DFT results

Cd2UO5 (space group C2/c)
functional: r2SCAN
average atomic basin volume of cadmium from Bader analysis: 15.5 Å^3
average atomic basin volume of uranium from Bader analysis: 14.3 Å^3
average atomic basin volume of oxygen from Bader analysis: 14.3 Å^3

GaNbSc (space group P4/nmm)
functional: r2SCAN
average atomic basin volume of scandium from Bader analysis: 12.4 Å^3
average atomic basin volume of niobium from Bader analysis: 18.7 Å^3
average atomic basin volume of gallium from Bader analysis: 27.0 Å^3

Co₂Sr₃Ge₇ (space group Cmmm)
functional: r2SCAN
average atomic basin volume of strontium from Bader analysis: 17.6 Å^3
average atomic basin volume of cobalt from Bader analysis: 15.2 Å^3
average atomic basin volume of germanium from Bader analysis: 23.1 Å^3

Pb2MgReO6 (space group Fm-3m)
functional: r2SCAN
average atomic basin volume of lead from Bader analysis: 19.2 Å^3
average atomic basin volume of magnesium from Bader analysis: 4.5 Å^3
average atomic basin volume of rhenium from Bader analysis: 8.9 Å^3
average atomic basin volume of oxygen from Bader analysis: 12.3 Å^3